{"compound": "SiC", "space_group": "F4̄3m", "system": "O substituting for C at the C-core Lomer edge dislocation, Burgers vector 1/2⟨110⟩, line along ⟨110⟩, glide plane (001), core structure: 5/7 ring, one defect per 12.3 Å of line", "method": "r2SCAN", "remark": "the crystal between the cell's cores is strongly sheared", "shortest bond length of O at the dislocation core in the +2 charge state [Å]": 1.83, "Löwdin Q(O), core site, charge state +2 [e]": -0.67, "separation between the most favourable binding site and the centre of the dislocation core in charge state +2 [Å]": 2.6, "excess Voronoi cell volume in the defect-free core at its preferred segregation site (charge state +2) [%]": -13.3}
{"compound": "Ge", "space_group": "Fd3̄m", "system": "O interstitial at the 90° Shockley partial dislocation, Burgers vector 1/6⟨112⟩, line along ⟨110⟩, glide plane (111), core structure: glide set, with the single-period reconstruction, one defect per 16.1 Å of line", "method": "r2SCAN", "d_NN(O), bulk, q = 0 [Å]": 1.77, "Löwdin atomic charge on O in the bulk (q = 0) [e]": -0.75, "relaxation volume in the bulk, charge state 0 [Å^3]": 13.6}